tetragonal ordered Mg<sub>0.2</sub>Hg<sub>0.4</sub>Cd<sub>0.4</sub>Se (#119), neutral vacancy on the cadmium sublattice (V<sub>Cd</sub>) by r²SCAN+rVV10 → vacancy-induced Δμ<sub>tot</sub> 0.00 μ_B
TiTa2C3 (Immm), neutral C vacancy by DFT-r2SCAN → vacancy-induced Δμ<sub>tot</sub> 0.00 μ_B
triclinic Sr<sub>4</sub>ZrN<sub>4</sub> (#2), neutral vacancy on the nitrogen sublattice (V<sub>N</sub>) by DFT-r2SCAN (remark: unsure) → vacancy-induced Δμ<sub>tot</sub> 0.00 μ_B
tetragonal Nd<sub>5</sub>Bi<sub>4</sub>Te (#87), neutral vacancy on the tellurium sublattice (V<sub>Te</sub>) by r²SCAN+rVV10 (remark: 4f moments left out) → vacancy-induced Δμ<sub>tot</sub> 0.00 μ_B
trigonal VCrGeC (#164), neutral vacancy on the carbon sublattice (v<sub>C</sub>) by DFT-r2SCAN → vacancy-induced Δμ<sub>tot</sub> 0.00 μ_B
hexagonal Co<sub>3</sub>N (#182), neutral vacancy on the nitrogen sublattice (V<sub>N</sub>) by DFT-r2SCAN → vacancy-induced Δμ<sub>tot</sub> 3.65 μ_B
RbCaBr3 (Pnma), neutral Ca vacancy by r²SCAN+rVV10 → vacancy-induced Δμ<sub>tot</sub> 0.00 μ_B
trigonal Ni<sub>4</sub>Ta<sub>2</sub>O<sub>9</sub> (#165), neutral vacancy on the oxygen sublattice (V<sub>O</sub>) by DFT-r2SCAN → vacancy-induced Δμ<sub>tot</sub> 0.00 μ_B
L21 Fe<sub>2</sub>MnSi, neutral vacancy on the iron sublattice (V<sub>Fe</sub>) by DFT-r2SCAN → vacancy-induced Δμ<sub>tot</sub> 0.27 μ_B
ZnNiGe2O6 (C2/c), neutral O vacancy by r²SCAN+U → vacancy-induced Δμ<sub>tot</sub> 0.00 μ_B
rhombohedral Ti<sub>3</sub>VC<sub>4</sub> (#166), neutral vacancy on the carbon sublattice (v<sub>C</sub>) by DFT-r2SCAN → vacancy-induced Δμ<sub>tot</sub> 0.00 μ_B
wurtzite MgSe (#186), neutral vacancy on the selenium sublattice (V<sub>Se</sub>) by DFT-HSE06 → vacancy-induced Δμ<sub>tot</sub> 0.00 μ_B
Mg2ScSbO6 (R3), neutral Sc vacancy by r²SCAN+rVV10 → vacancy-induced Δμ<sub>tot</sub> 1 μ_B
trigonal Ba<sub>3</sub>ZnNb<sub>2</sub>O<sub>9</sub> (#164), neutral vacancy on the oxygen sublattice (V<sub>O</sub>) by DFT-r2SCAN → vacancy-induced Δμ<sub>tot</sub> 0.00 μ_B
rhombohedral NaNiAsO<sub>4</sub> (#148), neutral vacancy on the oxygen sublattice (V<sub>O</sub>) by DFT-r2SCAN → vacancy-induced Δμ<sub>tot</sub> 0.00 μ_B
Mg2Hg2CdSe5 (I-4m2), neutral Cd vacancy by r²SCAN+rVV10 → vacancy-induced Δμ<sub>tot</sub> 1.17 μ_B